Zn2STe (R3m) was studied in Stillinger-Weber (force field) (remark: without LO-TO splitting), where its highest phonon wavenumber at q = 0 (without LO–TO splitting) equals 419 cm-1.

SnCO4 (I-4) was studied in MACE-MPA-0+D3(BJ) (machine-learned potential), where its volume equals 12.8 Å³ per atom.